{"compound": "bare Ru(0001)", "system": "bis(cyclopentadienyl)ruthenium adsorbed on a full inhibitor layer of trimethoxy(propyl)silane (bound by Si(nPr)(OMe)3 → SiC6H15O3* + ½ H2; 1.9 per nm²), 1.57 nm² cell", "method": "transition-state theory on r²SCAN+rVV10", "remark": "not checked against measurements; with estimated vibrations", "Arrhenius activation energy for molecular desorption (250 °C) [eV]": 0.62, "log10 of the prefactor of molecular desorption in s⁻¹ at 250 °C": 16.3, "log10 of the first-order rate constant for molecular desorption in s⁻¹ at 150 °C": 8.9, "log10 of the first-order rate constant for molecular desorption in s⁻¹ at 250 °C": 10.3, "log10 of the first-order rate constant for molecular desorption in s⁻¹ at 350 °C": 11.3}
{"compound": "clean (100) surface of TiN", "system": "tricarbonyl(trimethylenemethane)ruthenium adsorbed on a full inhibitor layer of hexafluoroacetylacetone (enol) (bound by Hhfac → C5HO2F6* + ½ H2; 2.8 per nm²), less one molecule per cell,, 1.78 nm² cell", "method": "transition-state theory on r²SCAN+rVV10", "remark": "not checked against measurements; its electronic state is in doubt; with estimated vibrations", "Arrhenius activation energy for molecular desorption (250 °C) [eV]": 0.71, "log10 of the prefactor of molecular desorption in s⁻¹ at 250 °C": 17.6, "log10 of the first-order rate constant for molecular desorption in s⁻¹ at 150 °C": 9.1, "log10 of the first-order rate constant for molecular desorption in s⁻¹ at 250 °C": 10.7, "log10 of the first-order rate constant for molecular desorption in s⁻¹ at 350 °C": 11.8}
{"compound": "amorphous SiO2 film surface with an areal OH density of 4.1/nm²", "system": "Mo(C6H6)2 adsorbed on a full inhibitor layer of (dimethylamino)trimethylsilane (bound by SiMe3(NMe2) + H* → SiC3H9* + C2H7N; 2.8 per nm²), less one molecule per cell,, 1.45 nm² cell", "method": "transition-state theory on r²SCAN+rVV10", "remark": "not checked against measurements; a structure isn't fully relaxed; one patch of a glass that a learned potential made; the slab has a lower form; with estimated vibrations", "Arrhenius activation energy for molecular desorption (250 °C) [eV]": 0.60, "log10 of the prefactor of molecular desorption in s⁻¹ at 250 °C": 16.4, "log10 of the first-order rate constant for molecular desorption in s⁻¹ at 150 °C": 9.3, "log10 of the first-order rate constant for molecular desorption in s⁻¹ at 250 °C": 10.7, "log10 of the first-order rate constant for molecular desorption in s⁻¹ at 350 °C": 11.6}
{"compound": "bare molybdenum(110)", "system": "bis(acetylacetonato)dioxomolybdenum adsorbed on a full inhibitor layer of (dimethylamino)trimethylsilane (bound by SiMe3(NMe2) → SiC5H14N* + ½ H2; 2.0 per nm²), 1.54 nm² cell", "method": "transition-state theory on optB88-vdW//r²SCAN+rVV10", "remark": "not checked against measurements; the inhibitors move aside, over an unknown barrier; with estimated vibrations", "Arrhenius activation energy for molecular desorption (250 °C) [eV]": 3.34, "log10 of the first-order rate constant for molecular desorption in s⁻¹ at 150 °C": -17.6, "log10 of the first-order rate constant for molecular desorption in s⁻¹ at 250 °C": -9.9, "log10 of the first-order rate constant for molecular desorption in s⁻¹ at 350 °C": -4.8}
{"compound": "a-Si3N4 with an areal density of 4.3 per nm² for NH2 and 4.3 per nm² for NH", "system": "tricarbonyl(trimethylenemethane)ruthenium adsorbed on a full inhibitor layer of CF3COOH (bound by CF3COOH + NH2* → C2O2F3* + NH3; 3.4 per nm²), less one molecule per cell,, 1.16 nm² cell", "method": "transition-state theory on rev-vdW-DF2//r²SCAN+rVV10", "remark": "not checked against measurements; one patch of a glass that a learned potential made; the slab has a lower form; with estimated vibrations", "Arrhenius activation energy for molecular desorption (250 °C) [eV]": 0.49, "log10 of the first-order rate constant for molecular desorption in s⁻¹ at 150 °C": 11.7, "log10 of the first-order rate constant for molecular desorption in s⁻¹ at 250 °C": 12.8}
{"compound": "amorphous HfO2 film surface with an areal OH density of 6.7/nm²", "system": "H2O adsorbed on a full inhibitor layer of (diethylamino)trimethylsilane (bound by SiMe3(NEt2) + H* → SiC3H9* + C4H11N; 2.5 per nm²), 1.19 nm² cell", "method": "transition-state theory on ωB97M-V//r²SCAN+rVV10", "remark": "r2SCAN+rVV10 missed its lab check on layers' densities and losses; one patch of a glass that a learned potential made", "Arrhenius activation energy for molecular desorption (250 °C) [eV]": 0.65, "log10 of the first-order rate constant for molecular desorption in s⁻¹ at 150 °C": 8.1, "log10 of the first-order rate constant for molecular desorption in s⁻¹ at 250 °C": 9.6, "log10 of the first-order rate constant for molecular desorption in s⁻¹ at 350 °C": 10.6, "log10 of the first-order rate constant for molecular desorption in s⁻¹ at 450 °C": 11.3}
{"compound": "bare tungsten(110)", "system": "tetrakis(ethylmethylamido)hafnium adsorbed on a full inhibitor layer of pyridine (bound by pyridine → C5H4N* + ½ H2; 4.7 per nm²), less one molecule per cell,, 1.48 nm² cell", "method": "transition-state theory on r²SCAN+rVV10", "remark": "not checked against measurements; with estimated vibrations", "Arrhenius activation energy for molecular desorption (250 °C) [eV]": 1.03, "log10 of the prefactor of molecular desorption in s⁻¹ at 250 °C": 20.4, "log10 of the first-order rate constant for molecular desorption in s⁻¹ at 150 °C": 8.2, "log10 of the first-order rate constant for molecular desorption in s⁻¹ at 250 °C": 10.5, "log10 of the first-order rate constant for molecular desorption in s⁻¹ at 350 °C": 12.1}
{"compound": "amorphous Al2O3 film surface with an areal OH density of 7.2/nm²", "system": "ethanethiol adsorbed, 1.11 nm² cell", "method": "transition-state theory on optB88-vdW//r²SCAN+rVV10", "remark": "not checked against measurements; one patch of a glass that a learned potential made; the slab has a lower form", "Arrhenius activation energy for molecular desorption (250 °C) [eV]": 0.78, "log10 of the first-order rate constant for molecular desorption in s⁻¹ at 150 °C": 7.7, "log10 of the first-order rate constant for molecular desorption in s⁻¹ at 250 °C": 9.5, "log10 of the first-order rate constant for molecular desorption in s⁻¹ at 350 °C": 10.7, "log10 of the first-order rate constant for molecular desorption in s⁻¹ at 450 °C": 11.5}
{"compound": "bare copper(111)", "system": "HfI4 adsorbed on a full inhibitor layer of ethanol (bound by EtOH → C2H5O* + ½ H2; 4.7 per nm²), less one molecule per cell,, 1.48 nm² cell", "method": "transition-state theory on rev-vdW-DF2//r²SCAN+rVV10", "remark": "not checked against measurements; the inhibitors move aside, over an unknown barrier; with estimated vibrations", "Arrhenius activation energy for molecular desorption (250 °C) [eV]": 3.05, "log10 of the first-order rate constant for molecular desorption in s⁻¹ at 150 °C": -18.2, "log10 of the first-order rate constant for molecular desorption in s⁻¹ at 250 °C": -11.2, "log10 of the first-order rate constant for molecular desorption in s⁻¹ at 350 °C": -6.5}
{"compound": "a-Si2N2O (NH2: 1.7 nm⁻², OH: 3.4 nm⁻², NH: 3.4 nm⁻²)", "system": "tricarbonyl(trimethylenemethane)ruthenium adsorbed, 1.18 nm² cell", "method": "transition-state theory on r²SCAN+rVV10", "remark": "not checked against measurements; one patch of a glass that a learned potential made; the slab has a lower form", "Arrhenius activation energy for molecular desorption (250 °C) [eV]": 0.62, "log10 of the prefactor of molecular desorption in s⁻¹ at 250 °C": 17.2, "log10 of the first-order rate constant for molecular desorption in s⁻¹ at 150 °C": 9.8, "log10 of the first-order rate constant for molecular desorption in s⁻¹ at 250 °C": 11.2, "log10 of the first-order rate constant for molecular desorption in s⁻¹ at 350 °C": 12.2, "log10 of the first-order rate constant for molecular desorption in s⁻¹ at 450 °C": 12.8}
{"compound": "amorphous Ta2O5 film surface with an areal OH density of 4.7/nm²", "system": "HfCl4 adsorbed on a full inhibitor layer of trimethoxy(propyl)silane (bound by Si(nPr)(OMe)3 + H* → SiC5H13O2* + CH4O; 1.6 per nm²), less one molecule per cell,, 1.27 nm² cell", "method": "transition-state theory on rev-vdW-DF2//r²SCAN+rVV10", "remark": "not checked against measurements; one patch of a glass that a learned potential made; the slab has a lower form; with estimated vibrations", "Arrhenius activation energy for molecular desorption (250 °C) [eV]": 1.51, "log10 of the first-order rate constant for molecular desorption in s⁻¹ at 150 °C": 0.7, "log10 of the first-order rate constant for molecular desorption in s⁻¹ at 250 °C": 4.1, "log10 of the first-order rate constant for molecular desorption in s⁻¹ at 350 °C": 6.5}
{"compound": "amorphous TiO2 with 4.1 OH per nm²", "system": "(2,4-dimethylpentadienyl)(ethylcyclopentadienyl)ruthenium adsorbed, 1.46 nm² cell", "method": "transition-state theory on HSE06-D3(BJ)//r²SCAN+rVV10", "remark": "not checked against measurements; one patch of a glass that a learned potential made", "Arrhenius activation energy for molecular desorption (250 °C) [eV]": 1.57, "log10 of the first-order rate constant for molecular desorption in s⁻¹ at 150 °C": -0.8, "log10 of the first-order rate constant for molecular desorption in s⁻¹ at 250 °C": 2.8, "log10 of the first-order rate constant for molecular desorption in s⁻¹ at 350 °C": 5.2, "log10 of the first-order rate constant for molecular desorption in s⁻¹ at 450 °C": 6.9}